Simulation summary

- rhombohedral Cu1 Ge1 P1 S1 (space group No. 160): r²SCAN cell volume per atom 18.7 Å^3/atom
- monoclinic Bi3 Ge2 Sb1 Te8 (space group No. 6): rev-vdW-DF2 cell volume per atom 32.2 Å^3/atom
- tetragonal N4 Nb2 Ta1 Ti1 (space group No. 99): GGA-PBEsol cell volume per atom 10.2 Å^3/atom
- Ag4ZnCdAl2Te8 (space group C2): MACE-MPA-0 (machine-learned potential) cell volume per atom 32.6 Å^3/atom
- monoclinic Al2 As3 In3 P2 (space group No. 8): MACE-MPA-0 (machine-learned potential) cell volume per atom 25.7 Å^3/atom
- tetragonal Pt5 W1 Zn4 (space group No. 123): PET-OMat-S (machine-learned potential) cell volume per atom 14.8 Å^3/atom
- orthorhombic Ga1 Hf4 Sb2 Zr2 (space group No. 38): PET-MAD-S 1.6 (machine-learned potential) cell volume per atom 21.5 Å^3/atom
- tetragonal Ba1 Ca3 H4 Mg4 P4 (space group No. 107): GGA-PBEsol cell volume per atom 18.0 Å^3/atom